Computed values

At the RPBE ΔSCF on r2SCAN+rVV10 geometries level, a surface Mo atom (bonded to 10 Mo, and to O of the adsorbate; 0.2 Å above the adsorbate-free surface's top heavy atom; one of 3 alike) beside intact adsorbed Hf(OtBu)4 on adsorbate-free Mo(110) (0.65 nm⁻² coverage) (remark: its lab check passed, but had no case like this) shows a binding energy of the Mo 3d5/2 photoemission line (zero at the Fermi level, calibrated using one measured line) of 227.92 eV and a Mo 3d5/2 relative binding energy (substrate line set to zero) of 0.02 eV.
At the r2SCAN+rVV10 on r2SCAN geometries level, an interstitial Cr atom in amorphous hydrogenated silicon carbonitride, a-SiCN:H, containing 39 at.% H (charge state +2, EF at midgap, averaged over the lowest-energy site of each cell) (remark: not checked against measurements; the glass is a bond-switching model; the glass settled further in some cells) shows an E_sol vs. bulk Cr of 3.19 eV and an incorporation energy relative to an isolated Cr atom of -0.56 eV.
At the RPBE level, an N dangling bond (backed by two Si) near the interface of nitrided SiO2 on Si(110) (0.3 Å into the amorphous SiO2 from interface 2, total charge 0, reaction: N-H + H′2 → N-H′ + HH′) (remark: one path at one site in one model; the same calculation in HSE06 missed its lab check) shows an initial-state energy EIS referenced to the isolated neutral passivated dangling bond and H2(g) of 0.63 eV, a transition-state energy ETS referenced to the isolated neutral passivated dangling bond and H2(g) of 3.84 eV and an EFS relative to isolated neutral passivated site + H2(g) of 0.63 eV.
According to PBEsol ΔSCF on r2SCAN+rVV10 geometries, a C atom (bonded to 3 H and C; one of 4 alike) of intact adsorbed Zr(OEt)4 on α-cristobalite SiO2(101) slab with single (Q3) silanols at a coverage of 4.9 nm⁻² (0.61 nm⁻² coverage) (remark: its lab check passed, but had no case like this) has a C 1s binding energy (referenced to the vacuum level of the adsorbate-free surface, calibrated to one measured line) of 290.16 eV.
According to PBEsol on HSE06 geometries, technetium substituting for silicon in beta-Si3N4 (charge +1, spin 1, about Cs symmetry, nucleus: Tc with 4 N at 1.83 to 1.92 Å, part of the defect and with the most spin) (remark: transition-metal guests' couplings missed their lab check; the orbital term is left out, and may be large) has an isotropic hyperfine coupling constant a_iso of ⁹⁹Tc of -176 MHz and a technetium-99 anisotropic hyperfine coupling b (A∥ = a + 2b) of 35.0 MHz.
At the HSE06 (relaxed in HSE06) level, oxygen vacancy in amorphous mixed Sn–Zn oxide, metal ratio Sn:Zn = 1:1 (mean over sites, EF = E_CBM, vs. ½O2) (remark: a learned potential made the glass; not checked against measurements) shows an E^f (q = +2) of 3.23 eV.
According to DFT-HSE06, H interstitial close to the Si(001)/HfSiO4 interface (amorphous HfSiO4 side, 0.2 Å from Si/HfSiO4 interface 1 at the upper Si(001) face, +1 charge state bonded to 1 Si, -1 state to 1 Si) (remark: one site in one model; its rebonding leaves an atom further out short of a bond; this method missed its lab check) has an isotropic part of the 29Si hyperfine tensor at the atom with the largest spin, charge state 0 of -381.0 MHz.
According to PBEsol on r2SCAN geometries, the iron interstitial in WSi2 (I4/mmm) (remark: not checked against measurements; may not be converged with the cell's size) has an E_sol(Fe) vs. bulk Fe of 3.14 eV.
According to DD-PBE0, N on O's site in amorphous Ga-Zn oxide (Ga:Zn = 1:2) (at an O site originally bonded to Ga at 1.89 Å, Ga at 1.95 Å, Zn at 2.09 Å, Zn at 2.15 Å) (remark: a learned potential made the glass; not checked against measurements, and a related check on crystals missed; one site in one model; may include the glass's own relaxation) has a (+/-) defect level below the bottom of the conduction band of 1.44 eV and a (+/-) defect level above the top of the valence band of 2.57 eV.
At the RPBE level, TaKO3 (Pm-3m) (cubic perovskite lattice, sheared along [1-10] on the (110) plane, other strains unconstrained) (remark: past the first instability in r2SCAN) shows a true shear stress τ at γ = 21% of 23.9 GPa, a true shear stress τ at γ = 24.5% of 25.3 GPa, a true shear stress τ at γ = 28% of 25.8 GPa, a true shear stress τ at γ = 31.5% of 25.7 GPa and a true shear stress τ at γ = 35% of 25.2 GPa.
At the PBEsol on HSE06 geometries level, the lithium–magnesium complex (Li_Zn–Mg_Zn) in wurtzite ZnO (P6_3mc) (charge 0, spin 1/2, about Cs symmetry, nucleus: O with 4 Zn at 1.95 to 1.99 Å, 3.05 Å from the atom with the most spin, mean of 2 alike) (remark: another electronic state than HSE06's) shows a ¹⁷O isotropic hyperfine coupling constant of -1.30 MHz, an A_dip(¹⁷O) (A∥ = A_iso + 2A_dip) of -6.25 MHz, an e²qQ/h for ¹⁷O of -0.64 MHz and a Voronoi spin population of the atom of 0.037 electrons.
According to DD-RSH-CAM, the palladium interstitial in ZrHfO4 (P-1) (alloy with ordered site occupancies) (remark: a lower state may be missing; a charge may not be stable; the carriers may be the host's own; a further charge may be stable; this method missed its lab check) has a lowest thermodynamically stable charge state of -3 e.
At the LAK on r2SCAN geometries level, a Zn atom (neighbours O at 1.92, 1.95 and 1.97 Å; H at 1.81 Å; nearest metal Zn at 3.06 Å; 1.81 Å from the defect) at interstitial H (charge -1; as H on metal; nearest metals Zn at 1.8 Å, In at 1.9 Å, Zn at 2.3 Å, Zn at 2.9 Å and In at 3.5 Å) in amorphous In-Zn oxide (In:Zn = 2:1) (remark: such values missed their lab check; a learned potential made the glass; usually not the lowest form at this charge) shows a ⁶⁷Zn NMR quadrupolar coupling parameter C_Q of 27.1 MHz and an electric field gradient asymmetry parameter of 0.60.
At the PBEsol on rescaled r2SCAN geometries level, an extra S atom in amorphous Ti35Al15N50 (in one cell, at the highest saddle of the easiest endless path, with nearby atoms N 1.69, Ti 2.28, Ti 2.31, Ti 2.40 Å away, without zero-point energy) (remark: not checked against measurements; an unconverged hop may be higher; for H in metallic glasses such barriers are mostly above the measured ones; a learned potential made the glass) shows a permeation activation energy EP per atom relative to S2 gas in its triplet state of 2.35 eV.
At the HSE06 on r2SCAN geometries level, an O atom (bonded to 3 In and 1 Zn; 2.89 Å from the defect) at an O vacancy (charge 0; the missing O was bonded to 3 In and 1 Ga; nearest metals In at 1.5 Å, Ga at 1.8 Å, In at 2.3 Å, In at 2.4 Å and Zn at 3.0 Å) in amorphous multicomponent oxide with In, Ga and Zn cations in a mole ratio of 3:1:2 (remark: such values missed their lab check; a learned potential made the glass; it may ionize in a larger cell) shows a ¹⁷O quadrupole coupling C_Q (eQV_zz/h) of -3.54 MHz.
According to TASK on r2SCAN+rVV10 geometries, 2H-WS2 (P63/mmc) with Te on 6.25% of the S sites (2.3×10²¹ cm⁻³) (bulk layered crystal, periodic array of neutral dopants, at the undoped r2SCAN+rVV10 lattice, no spin-orbit coupling) (remark: not checked against measurements) has a ΔEV on doping (host-core aligned) of 0.062 eV, a spectral weight retained by the valence band edge of 95 %, a VBM weight on Te of 1.3 %, a CBM shift upon doping, with host-core alignment of -0.067 eV, a CBM spectral weight of 94 % and a CBM weight on Te of 4.2 %.
At the DFT-r2SCAN level, the silicon–vacancy complex (Si_La–V_O) in hexagonal La2O3 (P-3m1) (+3 charge state, at the O site coordinated by 6 La (2.73 Å) and the one coordinated by 4 La (2.37–2.45 Å)) (remark: such values missed their lab check, which had only other elements) shows an initial-state La 3d core-level shift ΔEB with respect to the perfect crystal for the atom at 4.8 Å from the defect centre of 0.32 eV and an initial-state La 3d core-level shift ΔEB with respect to the perfect crystal for the atom at 5.4 Å from the defect centre of 0.53 eV.
At the ωB97M-V/SMD//B3LYP-D4 level, TS3 of the aqueous Si(NH2)3-NH2 + H3PO4 reaction (Si–N cleavage, cluster model of SiN_x) (4 further explicit waters, etchant at 1 mol/L, associative path; at this point: H transfer) shows a Wiberg bond order between the central Si and the leaving N of 0.63, a net atomic charge of the silicon centre from intrinsic atomic orbitals of 1.76 e and a charge of the departing N atom in the intrinsic atomic orbital basis of -0.91 e.
According to HSE06 on r2SCAN geometries, a Zn atom (bonded to 5 O; 3.98 Å from the defect) at an O vacancy holding one H (charge +1; as H on metal; the missing O was bonded to 1 Ga and 3 Zn; nearest metals Zn at 1.9 Å, Zn at 1.9 Å, Ga at 2.0 Å, Zn at 2.4 Å and Zn at 3.7 Å) in amorphous oxide of Ga and Zn in the atomic ratio 1:1 (remark: such values missed their lab check; a learned potential made the glass; the sign means little, as η is near 1) has a ⁶⁷Zn NMR quadrupolar coupling parameter C_Q of -23.8 MHz.
According to PBEsol ΔSCF on HSE06 geometries, an O atom (bonded to 3 Al at 1.79 to 1.96 Å; 4.8 Å from the defect's centre; 4.0 Å into the amorphous Al2O3 from the interface at the C face (000-1) of 4H-SiC) at an O vacancy (charge -2; 1.8 Å into the amorphous Al2O3 from the interface at the C face (000-1) of 4H-SiC) in a stack of Al2O3/4H-SiC(0001) (remark: atoms' shifts narrowly missed their lab check; one small model of the interface) has an O 1s core-level shift relative to the same atom in the defect-free structure of -0.49 eV, an initial-state contribution to the O 1s core-level shift relative to the same atom without the defect of -0.51 eV and a ΔEB^final(O 1s), screening term only, vs. the same atom without the defect of 0.02 eV.
According to DFT-r2SCAN, a periodically ordered alloy containing 1 Al_In per 8 In lattice sites in InP (F-43m) (neutral In7AlP8 supercell, space group F-43m) has an average cell edge a reduced to the host unit cell of 5.850 Å.
According to RPBE, S at a vacancy trap site in Ni (Fm-3m) (ferromagnetic, S with 12 Ni neighbors) (remark: not checked against measurements) has a binding energy of interstitial sulfur to the vacancy excluding ZPE (positive for attraction) of 2.60 eV and an Eb of interstitial S to the vacancy (with ZPE, Eb > 0 for attraction) of 2.66 eV.
At the r2SCAN+rVV10 level, the band of the Mo-O stretch of O bonded to Mo (the higher in wavenumber of 2 such; one mode per cell) at the reacting site after the step S-H* + MoO2Cl2 → S-MoO2Cl* + HCl on zinc-blende ZnS(110), with one H2S for each top Zn, a third of them split into SH and H (1.2 nm² cell) (remark: the product may have lower forms) shows a harm. freq. of 1009 cm-1 and a harmonic wavenumber ν̃ of the deuterated analogue (D instead of H) of 1009 cm-1.
According to transition-state theory with Eckart tunneling on r2SCAN-D4//ωB97X-D3(BJ), the vapor-phase ligand metathesis of WBr5 with SiH2I2 giving WBr4I and SiH2BrI (remark: not checked against measurements; strong spin-orbit coupling is left out) has a log10 of the high-pressure-limit rate constant (cm³ molecule⁻¹ s⁻¹) at 100 °C of -24.9, a log10 of the high-pressure-limit rate constant (cm³ molecule⁻¹ s⁻¹) at 200 °C of -23.1, a log10 of the high-pressure-limit rate constant (cm³ molecule⁻¹ s⁻¹) at 300 °C of -21.9 and a log10 of the high-pressure-limit rate constant (cm³ molecule⁻¹ s⁻¹) at 400 °C of -21.0.
At the DFT-r2SCAN level, HfB2 (P6/mmm) (AlB2-type structure, in shear on (10-10) along [-12-10], other stresses relaxed) shows a strain along the plane normal under 19.9% shear of 2.3 %, a strain along the plane normal under 21% shear of 2.5 %, a strain along the plane normal under 21.9% shear of 2.7 %, a strain along the plane normal under 22.8% shear of 3.0 % and a strain along the plane normal under 24.5% shear of 3.5 %.
At the DFT-r2SCAN level, an O atom (bonded to 1 In and 3 Zn; 2.94 Å from the defect) at an O vacancy holding two H (charge 0; as two H on metals; the missing O was bonded to 4 Zn; nearest metals Zn at 1.7 Å, Zn at 2.0 Å, Zn at 2.1 Å, Zn at 2.6 Å and In at 3.1 Å) in amorphous In-Zn oxide (In:Zn = 1:5) (remark: not checked against measurements; a learned potential made the glass; with the core hole its sign may differ) shows an O 1s XPS binding energy shift (initial-state approximation) referenced to the mean of all O sites in the defect-free film of -0.17 eV and an O 1s binding energy shift in the initial-state approximation, relative to the same atom without the defect of 0.05 eV.
At the r2SCAN+rVV10 level, Al/H co-substituted polar orthorhombic ZrO2, Al at 6.25% of the cation sublattice and H at 3.12% of the anion sublattice (no applied stress, one quasirandom Zr30Al2O62H2 supercell, lowest-energy route found for polarity inversion of 32 f.u., path unconstrained) (remark: not checked against measurements) shows a ferroelectric switching barrier of 36.5 meV per formula unit.
According to B2GP-PLYP-D3(BJ)//ωB97X-D3(BJ), the gas-phase dissociative electron attachment e⁻ + BCl2(NiPr2) → BCl2⁻ + NiPr2 (remark: not checked against measurements) has a 0 K thermochemical threshold energy of 3.98 eV.
According to rev-vdW-DF2, AlCl3* → AlCl2* + Cl* on Al/Co-terminated CoAl(110) with 6.6 Cl/nm² preadsorbed (slab area 0.91 × 10⁻¹⁴ cm² per cell) (remark: this method missed its lab check on clean surfaces' barriers; the saddle has no imaginary mode on a rigid slab; the layer rearranges into a higher form than its reference, and a lower one may exist; any barrier to entering the layer is left out) has an ETS relative to the gas-phase reactant of -0.26 eV.
According to PBEsol ΔSCF on r2SCAN+rVV10 geometries, an N atom (bonded to H, C and Si, and to Mg of the surface; one of 2 alike) of intact adsorbed SiH2(NHtBu)2 on clean MgO(100) surface (0.71 nm⁻² coverage) (remark: not checked against measurements) has a core-level N 1s binding-energy shift (relative to N bonded to H, C and Si in gaseous SiH2(NHtBu)2) of -0.91 eV.
According to DFT-r2SCAN, BaF2 (Fm-3m) (fluorite, sheared on the (001) plane in the [100] direction, all other stresses relaxed to zero) has an interatomic distance of the F-F neighbours stretched most by the load at 17.5% strain in shear of 3.348 Å, an interatomic distance of the F-F neighbours stretched most by the load at 21% strain in shear of 3.397 Å, an interatomic distance of the F-F neighbours stretched most by the load at 24.5% strain in shear of 3.442 Å and an interatomic distance of the F-F neighbours stretched most by the load at 28% strain in shear of 3.484 Å.
At the HISS level, a boron-on-nitrogen antisite defect in cubic BN (spin state with total moment 1 μB for defect charge -1 and 0 μB for defect charge -2) shows a configuration coordinate displacement ΔQ for the -1/-2 transition of 0.60 amu^½ Å and a max. atomic displacement, -1/-2 of 0.09 Å.